Simulation summary

(010) Rh6NiAl5 surface (Cmmm), slab thickness = 18.8 Å / N12 / density of states within about 0.2 eV of the Fermi level 0.693 states/eV per atom / spin polarisation near the Fermi level -29.51 % / largest spin moment on one atom 0.481 μB
(001) CoCu2Al4 surface (C2/m), slab thickness = 8.0 Å / HISS / density of states within about 0.2 eV of the Fermi level 0.286 states/eV per atom
(001) K2OsBr6 surface (C2/m), slab thickness = 5.9 Å / vdW-DF-C09 / density of states within about 0.2 eV of the Fermi level 0.666 states/eV per atom / spin polarisation near the Fermi level -99.74 % / largest spin moment on one atom 1.311 μB
TiZnBi, (001) film, about 14 Å thick ({001} on the underlying tetragonal axes) / r²SCAN / density of states within about 0.2 eV of the Fermi level 0.578 states/eV per atom
Sr2BiF2 (I4/mmm), (101) surface, 3.9 Å film / r2SCAN+SOC / density of states within about 0.2 eV of the Fermi level 0.438 states/eV per atom
(001) PdCu2 surface (I4/mmm), slab thickness = 8.9 Å / GGA-PBEsol / density of states within about 0.2 eV of the Fermi level 0.344 states/eV per atom
Ta4Cr (I4/m) / rev-vdW-DF2+SOC / density of states within about 0.2 eV of the Fermi level 1.146 states/eV per atom
ScVB4, (11-20) film, about 8 Å thick / MS1 / density of states within about 0.2 eV of the Fermi level 0.325 states/eV per atom
Sc3CoGa3Sn2 (P-62m) / GGA-PBEsol / density of states within about 0.2 eV of the Fermi level 0.392 states/eV per atom / shear modulus (Hill average) 53.37 GPa / Young's modulus (Hill average) 132.9 GPa / elastic constant C11 140.4 GPa / elastic constant C12 62.02 GPa / elastic constant C13 54.15 GPa
(101) BaCo2N2 surface (I4/mcm), slab thickness = 10.0 Å / GGA-PBEsol / density of states within about 0.2 eV of the Fermi level 0.486 states/eV per atom
Zr2Nb2C3 (R-3m), (11-20) surface, 8.0 Å film / r²SCAN / density of states within about 0.2 eV of the Fermi level 0.582 states/eV per atom
(110) RuCuAl3 surface (I4mm), slab thickness = 6.6 Å / GGA-PBEsol (remark: doubtful) / density of states within about 0.2 eV of the Fermi level 0.396 states/eV per atom
(110) Hf2NiC surface (Cmcm), slab thickness = 9.8 Å / HISS / density of states within about 0.2 eV of the Fermi level 0.350 states/eV per atom
AuInSb (P3m1) / SOGGA / density of states within about 0.2 eV of the Fermi level 0.529 states/eV per atom / mean Fermi velocity 9.921 10⁵ m/s
rutile MoO2 (P42/mnm), (110) surface, 13.1 Å film / GGA-PBEsol / density of states within about 0.2 eV of the Fermi level 0.545 states/eV per atom / spin polarisation near the Fermi level 1.85 % / largest spin moment on one atom 1.142 μB
(110) PtPdCu2 surface (Fm-3m), slab thickness = 6.3 Å / LDA (remark: doubtful) / density of states within about 0.2 eV of the Fermi level 1.350 states/eV per atom
(100) SrCuNiP2 surface (I-4m2), slab thickness = 10.0 Å / HSE06 / density of states within about 0.2 eV of the Fermi level 0.240 states/eV per atom
Nb4Sn3 (I4/mmm) / r²SCAN / density of states within about 0.2 eV of the Fermi level 0.613 states/eV per atom
(001) Ti2Ge surface (I4/mmm), slab thickness = 21.4 Å / r²SCAN / density of states within about 0.2 eV of the Fermi level 1.034 states/eV per atom
(110) Ta2Mo3 surface (P4/mmm), slab thickness = 9.0 Å / LDA (remark: doubtful) / density of states within about 0.2 eV of the Fermi level 0.724 states/eV per atom
SrMgHfPt2 (I-4m2), (100) surface, 8.7 Å film / r2SCAN+SOC / density of states within about 0.2 eV of the Fermi level 0.686 states/eV per atom
(010) CaRh2B2 surface (Fddd), slab thickness = 4.6 Å / GGA-PBEsol / density of states within about 0.2 eV of the Fermi level 0.435 states/eV per atom
Sc2N (P63mc) / r²SCAN / density of states within about 0.2 eV of the Fermi level 0.704 states/eV per atom
CrB, slab cut parallel to the (100) plane, approximately 9 Å thick, with W on the outermost Cr sites / GGA-PBEsol / density of states within about 0.2 eV of the Fermi level 0.603 states/eV per atom
BaPb3, slab cut parallel to the (0001) plane, approximately 14 Å thick, with Sb on the outermost Pb sites / LDA / density of states within about 0.2 eV of the Fermi level 0.607 states/eV per atom
RhPtPd4, slab cut parallel to the (001) plane, ≈13-Å-thick layer with the outermost Pd substituted by Cu, indices in the ordered crystal's lattice basis / GGA-PBEsol / density of states within about 0.2 eV of the Fermi level 1.888 states/eV per atom / spin polarisation near the Fermi level -3.76 % / largest spin moment on one atom 0.769 μB
ZrSnTe4 (P2/m) / HSE06+D3(BJ) (remark: doubtful) / density of states within about 0.2 eV of the Fermi level 0.258 states/eV per atom
Li2PtAl (F-43m) / r2SCAN+SOC / density of states within about 0.2 eV of the Fermi level 0.316 states/eV per atom / mean Fermi velocity 8.830 10⁵ m/s
(0001) Mg2YAs2 surface (P-3m1), slab thickness = 13.7 Å / r2SCAN+D3(BJ)+SOC / density of states within about 0.2 eV of the Fermi level 0.414 states/eV per atom
TiNb2Mo3 (P4/mmm), (110) surface, 9.0 Å film / HSE03 / density of states within about 0.2 eV of the Fermi level 0.847 states/eV per atom
(11-20) Co3Pt3Ni surface (R3m), slab thickness = 5.3 Å / r²SCAN / density of states within about 0.2 eV of the Fermi level 0.809 states/eV per atom / spin polarisation near the Fermi level -48.27 % / largest spin moment on one atom 2.257 μB
Pt2NiCu3, slab cut parallel to the (001) plane, ≈11-Å-thick layer with the outermost Cu substituted by Fe, indices in the ordered crystal's lattice basis / HSE06 (remark: doubtful) / density of states within about 0.2 eV of the Fermi level 0.314 states/eV per atom / spin polarisation near the Fermi level -38.48 %